DFT results

[r2SCAN] NaAg₃RuO₅ (C2/m): density = 6.27 g/cm³, cohesive energy = 3.79 eV/atom
[r²SCAN+U] Ti₂TcO₆ (P4̄2₁m): density = 5.01 g/cm³, energy above competing phases = 7 meV/atom
[r2SCAN] Mg2NF (R-3m): density = 3.08 g/cm³, energy above competing phases = 104 meV/atom, cohesive energy = 4.19 eV/atom [expt.: Mg2NF (tetragonal, I41/amd): density 3.07 g/cm³ (X-ray density, powder X-ray diffraction)]
[r2SCAN] Zr₂MoAl (Fm3̄m): density = 6.62 g/cm³, energy above competing phases = 87 meV/atom, cohesive energy = 5.41 eV/atom, states at Fermi level = 0.60 per eV per atom
[r2SCAN] TaPt2B (P-3m1): density = 18.19 g/cm³, states at Fermi level = 0.38 per eV per atom
[r²SCAN+rVV10] NpPd₂Sb (P6₃/mmc): density = 11.43 g/cm³, energy above competing phases = 51 meV/atom, cohesive energy = 4.88 eV/atom, states at Fermi level = 0.51 per eV per atom
[r2SCAN] BaTi5Al3 (P4/nmm): density = 3.93 g/cm³, energy above competing phases = 116 meV/atom, cohesive energy = 4.24 eV/atom, states at Fermi level = 0.55 per eV per atom
[r²SCAN+rVV10] Ti₂RuO₇ (P2₁/c): density = 4.81 g/cm³, energy above competing phases = 95 meV/atom, cohesive energy = 5.96 eV/atom
[r2SCAN] Sc2MoO5 (P1): density = 4.75 g/cm³, energy above competing phases = 89 meV/atom, cohesive energy = 6.60 eV/atom
[r2SCAN] ZrRu₂O₆ (Pmn2₁): density = 6.38 g/cm³, energy above competing phases = 49 meV/atom, cohesive energy = 5.92 eV/atom, states at Fermi level = 0.25 per eV per atom
[r2SCAN] Fe₂B₃ (P2₁/m): density = 6.17 g/cm³, energy above competing phases = 57 meV/atom, cohesive energy = 5.74 eV/atom, states at Fermi level = 0.38 per eV per atom
[r²SCAN+U+rVV10] V(AsO₄)F (P2/c): density = 4.40 g/cm³, energy above competing phases = 27 meV/atom